{"formula": "PtAu3In2", "sg": "C2/m", "case": "(100) surface plane, slab thickness = 19.0 Å", "xc": "HISS", "work function [eV]": 4.50}
{"formula": "HfCu2Si2", "sg": "I4/mmm", "case": "(100) surface, 3.7 Å film", "xc": "PET-MAD-S 1.6 (machine-learned potential)", "surface energy [J/m²]": 1.86}
{"formula": "beryllium diphosphide", "sg": "C2/c", "xc": "r2SCAN", "lattice constant a [Å]": 10.05, "lattice constant b [Å]": 10.05, "lattice constant c [Å]": 7.916, "density [g/cm³]": 2.487, "mean distance to the nearest neighbour [Å]": 2.144, "β of the conventional cell [°]": 108.4, "measured": "BeP2 (phase not stated): density = 2.49 g/cm³"}
{"formula": "Fr2NiO2", "sg": "I4/mmm", "case": "Cl-for-O substitution, 1 out of 10", "xc": "r2SCAN", "net spin moment of the cell [μB]": 9, "largest spin moment on one atom [μB]": 1.306}
{"formula": "CoPd3PtNi4", "sg": "Fmm2", "xc": "PET-OMat-S (machine-learned potential)", "bulk modulus [GPa]": 178}
{"formula": "Pd2Cu9Au3", "sg": "I4/mmm", "xc": "r2SCAN", "remark": "doubtful", "energy of mixing from PdAu6 and PdCu6 in the P4/mmm structure [meV/atom]": -47.06}
{"formula": "SrAuP", "sg": "I-4m2", "case": "(100) surface plane, slab thickness = 4.3 Å", "xc": "r2SCAN", "remark": "doubtful", "density of states within about 0.2 eV of the Fermi level [states/eV per atom]": 0.315}
{"formula": "Ce2SO3", "sg": "Pn-3m", "xc": "SevenNet-0 (machine-learned potential)", "highest zone-centre vibration of the computed cell [cm⁻¹]": 403.0}